Computed values

r2SCAN+rVV10 predicts that Hf0.41Al0.34Si0.25O1.83 glass (remark: a learned potential made the glass) has a dens. of 5.876 g/cm³, a Young's modulus of 132.187 GPa, an average coordination number of the cations of 5.264, an avg. bond length of 1.930 Å and an E_form of -3.344 eV atom⁻¹.

r2SCAN+rVV10 gives Hf0.67Si0.27Zr0.06O2 glass (remark: a learned potential made the glass) a mass density ρm of 7.07 g/cm³.

r2SCAN+rVV10 predicts that Ge0.17Sb0.51Te0.06Se0.26 glass (remark: a learned potential made the glass) has a dens. of 5.647 g/cm³, a Young's modulus of 30.365 GPa, an average coordination number Z of 3.000, an avg. bond length of 2.729 Å and an E_form of -0.002 eV atom⁻¹.

r2SCAN+rVV10 gives In0.54Sn0.31Si0.15O1.73 glass (remark: a learned potential made the glass) a dens. of 6.154 g/cm³, a Young's modulus of 103.750 GPa, an average coordination number of the cations of 5.491, an avg. bond length of 2.068 Å and an E_form of -1.955 eV atom⁻¹.

r2SCAN+rVV10 gives Si0.92Sr0.08O1.92 glass (remark: a learned potential made the glass) a mass density ρm of 2.41 g/cm³.

r2SCAN+rVV10 gives Ge0.18Sb0.34Te0.23Se0.25 glass (remark: a learned potential made the glass) a mass density ρm of 5.53 g/cm³.

r2SCAN+rVV10 gives Zn0.46In0.26Sn0.15Ga0.13O1.345 glass (remark: a learned potential made the glass) a mass density ρm of 6.24 g/cm³.

r2SCAN+rVV10 predicts that Ge0.28Si0.06Sb0.29S0.37 glass (remark: a learned potential made the glass) has a mass density ρm of 4.26 g/cm³.

r2SCAN+rVV10 gives Si0.62Al0.31Ge0.07O1.845 glass (remark: a learned potential made the glass) a dens. of 2.547 g/cm³, a Young's modulus of 75.408 GPa, an average coordination number of the cations of 4.048, an avg. bond length of 1.674 Å and an E_form of -2.898 eV atom⁻¹.

a learned potential gives Si0.64Mg0.36O1.64 glass a dens. of 2.459 g/cm³, a number of atoms per unit volume of 73.825 atoms/nm³ and an average coordination number of the cations of 4.225.

r2SCAN+rVV10 gives Ge0.16Te0.84 glass (remark: a learned potential made the glass) a dens. of 5.526 g/cm³, a Young's modulus of 19.058 GPa, an average coordination number Z of 2.470, an avg. bond length of 2.741 Å and an E_form of 0.091 eV atom⁻¹.

r2SCAN+rVV10 predicts that ZrMgSrOxNy glass (Zr:Mg:Sr = 80:12:8, O:N = 94:6) (remark: a learned potential made the glass) has a mass density ρm of 5.28 g/cm³.

r2SCAN gives Co0.68Fe0.18Sc0.05B0.09 glass (remark: a learned potential made the glass) a mass density ρm of 7.95 g/cm³.

r2SCAN gives Fe0.46Ni0.39B0.15 glass (remark: a learned potential made the glass; some cells are partly ordered) a mass density ρm of 7.91 g/cm³.

r2SCAN+rVV10 predicts that Ga0.2Ge0.18Se0.12S0.5 glass (remark: a learned potential made the glass) has a mass density ρm of 3.43 g/cm³.

r2SCAN+rVV10 gives As0.26Te0.33Se0.41 glass (remark: a learned potential made the glass) a mass density ρm of 4.91 g/cm³.

r2SCAN+rVV10 predicts that melt-quenched amorphous PTeSe (atomic ratio P:Te:Se = 5:52:43) (remark: a learned potential made the glass) has a mass density ρm of 5.06 g/cm³.

r2SCAN+rVV10 gives amorphous Si57Sr22Zr15Al6 oxide (remark: a learned potential made the glass) a mass density ρm of 3.34 g/cm³.

r2SCAN+rVV10 predicts that amorphous Sb7Te79S14 (remark: a learned potential made the glass) has a mass density ρm of 5.46 g/cm³.

r2SCAN+rVV10 gives amorphous Si74Ba26 oxide (remark: a learned potential made the glass) a dens. of 3.305 g/cm³, a Young's modulus of 58.397 GPa, an average coordination number of the cations of 4.950, an avg. bond length of 2.114 Å and an E_form of -3.092 eV atom⁻¹.

a learned potential gives Si0.41Y0.37Sc0.15Al0.07O1.705 glass a dens. of 3.740 g/cm³, a number of atoms per unit volume of 75.866 atoms/nm³ and an average coordination number of the cations of 5.288.

r2SCAN+rVV10 predicts that In0.68Ga0.2Zn0.12O1.44 glass (remark: a learned potential made the glass) has a dens. of 6.548 g/cm³, a Young's modulus of 112.904 GPa, an average coordination number of the cations of 5.293, an avg. bond length of 2.099 Å and an E_form of -1.809 eV atom⁻¹.

a learned potential predicts that Al0.59Si0.23Y0.18O1.615 glass has a dens. of 3.226 g/cm³, a number of atoms per unit volume of 79.083 atoms/nm³ and an average coordination number of the cations of 4.683.

r2SCAN+rVV10 gives Ti0.71Ta0.29O2.145 glass (remark: a learned potential made the glass) a dens. of 5.250 g/cm³, a Young's modulus of 104.824 GPa, an average coordination number of the cations of 5.542, an avg. bond length of 1.938 Å and an E_form of -3.198 eV atom⁻¹.